{"compound": "zircon-type HfSiO₄", "system": "pair made of a vacant hafnium site and a silicon antisite on the hafnium site, in its lowest form at each charge", "method": "HSE06 hybrid DFT", "remark": "not checked against measurements", "change in formation energy at a hydrostatic volume change of -1.5% (charge -2, Fermi level at the valence band top) [meV]": 155, "change in formation energy at a hydrostatic volume change of +1.5% (charge -2, Fermi level at the valence band top) [meV]": -237, "change in formation energy at -2% biaxial strain in the (001) plane (charge -2, Fermi level at the valence band top) [meV]": -174, "change in formation energy at +2% biaxial strain in the (001) plane (charge -2, Fermi level at the valence band top) [meV]": -358, "change in formation energy at -1% strain under uniaxial stress along [100] in the most favourable orientation (charge -2, Fermi level at the valence band top) [meV]": -57, "change in formation energy at +1% strain under uniaxial stress along [100] in the most favourable orientation (charge -2, Fermi level at the valence band top) [meV]": -99}
{"compound": "otherwise H-saturated Si(110) surface", "system": "band of the scissor of PH2 bonded to Ge (one mode per cell) at the reacting site after the step PH3(g) → PH2* + H* (at two bonded surface atoms (bare Ge and bare Ge)), 1.3 nm² cell", "method": "rev-vdW-DF2", "remark": "the product may have lower forms", "harmonic wavenumber [cm-1]": 1051}
{"compound": "HO₂⁻-driven aqueous oxidation of Si-H in the SiH(NH₂)₂-H model cluster of hydrogen-rich nitride or polysilazane", "system": "3 further explicit waters, etchant at 1 mol/L, multistep oxidation", "method": "r²SCAN-D4/SMD//B3LYP-D4", "remark": "this method missed its lab check", "Gibbs energy of the reactant complex relative to the separated reactants (25 °C) [kJ/mol]": 9.5, "Gibbs energy of the first transition state relative to the separated reactants (Si-O forms and H transfer, 25 °C) [kJ/mol]": 30.4, "Gibbs energy of the first intermediate relative to the separated reactants (adduct, 25 °C) [kJ/mol]": 11.5, "Gibbs energy of the second transition state relative to the separated reactants (H transfer, 25 °C) [kJ/mol]": 16.1, "Gibbs energy of the second intermediate relative to the separated reactants (adduct, 25 °C) [kJ/mol]": -11.2, "Gibbs energy of the third transition state relative to the separated reactants (Si-O forms and 2 H transfers, 25 °C) [kJ/mol]": 44.4}
{"compound": "BN", "space_group": "F-43m", "system": "C on B's site next to C on N's site, charge +1, spin 1/2, about Cs symmetry, nucleus: N with 4 B at 1.54 to 1.59 Å, 2.59 Å from the atom with the most spin, mean of 2 alike", "method": "DD-PBE0 on HSE06 geometries", "isotropic ¹⁴N hyperfine coupling a [MHz]": 3.74, "axial ¹⁴N hyperfine coupling b (A∥ = a + 2b) [MHz]": 3.35, "quadrupole coupling eQVzz/h of ¹⁴N [MHz]": 0.48, "net spin on the atom (in its Voronoi cell) [electrons]": 0.050}